DFT (r2SCAN) gives Zr2Pd3Cu (P4mm) a volume-specific absorption cross-section σ$_{abs}$/V of a small sphere in H₂O (400–700 nm) of 10 μm²/μm³ and a volume-specific absorption cross-section σ$_{abs}$/V of a small sphere in H₂O (700–1350 nm) of 8.8 μm²/μm³.
DFT (r2SCAN) gives BaCaAu$_4$In$_2$ (R$\bar{3}$m) a volume-specific absorption cross-section σ$_{abs}$/V of a small sphere in H₂O (400–700 nm) of 31 μm²/μm³ and a volume-specific absorption cross-section σ$_{abs}$/V of a small sphere in H₂O (700–1350 nm) of 4.5 μm²/μm³.
DFT (r2SCAN) gives Ga$_5$Sn$_2$ (C2/m) a volume-specific absorption cross-section σ$_{abs}$/V of a small sphere in H₂O (400–700 nm) of 6.0 μm²/μm³ and a volume-specific absorption cross-section σ$_{abs}$/V of a small sphere in H₂O (700–1350 nm) of 1.8 μm²/μm³.
DFT (r2SCAN) gives La$_2$Rh$_4$AuSn$_3$ (P$\bar{4}$m2) a volume-specific absorption cross-section σ$_{abs}$/V of a small sphere in H₂O (400–700 nm) of 19 μm²/μm³ and a volume-specific absorption cross-section σ$_{abs}$/V of a small sphere in H₂O (700–1350 nm) of 6.1 μm²/μm³.
DFT (r2SCAN) gives UCo (I2$_1$3) a volume-specific absorption cross-section σ$_{abs}$/V of a small sphere in H₂O (400–700 nm) of 7.3 μm²/μm³ and a volume-specific absorption cross-section σ$_{abs}$/V of a small sphere in H₂O (700–1350 nm) of 2.4 μm²/μm³.
DFT (r2SCAN) gives TaNb4C4 (I4/m) a volume-specific absorption cross-section σ$_{abs}$/V of a small sphere in H₂O (400–700 nm) of 13 μm²/μm³ and a volume-specific absorption cross-section σ$_{abs}$/V of a small sphere in H₂O (700–1350 nm) of 4.4 μm²/μm³.
DFT (r2SCAN) gives Sc3Ag2In (P4/mmm) a volume-specific absorption cross-section σ$_{abs}$/V of a small sphere in H₂O (400–700 nm) of 22 μm²/μm³ and a volume-specific absorption cross-section σ$_{abs}$/V of a small sphere in H₂O (700–1350 nm) of 7.7 μm²/μm³.
DFT (r2SCAN) gives Mg$_2$NiPd (Fm$\bar{3}$m) a volume-specific absorption cross-section σ$_{abs}$/V of a small sphere in H₂O (400–700 nm) of 23 μm²/μm³ and a volume-specific absorption cross-section σ$_{abs}$/V of a small sphere in H₂O (700–1350 nm) of 5.1 μm²/μm³.